Q: What does r²SCAN give for TiCuGa2 (P4/mmm)?
A: The resistivity times mean free path, ρλ (in the basal plane) is 16.59 10⁻¹⁶ Ω m² and the resistivity times mean free path, ρλ (along c) is 10.68 10⁻¹⁶ Ω m².

Task: estimate the r²SCAN result for MgScSi2 (P4/mmm).
Answer: resistivity times mean free path, ρλ (in the basal plane) 8.260 10⁻¹⁶ Ω m² and resistivity times mean free path, ρλ (along c) 11.86 10⁻¹⁶ Ω m²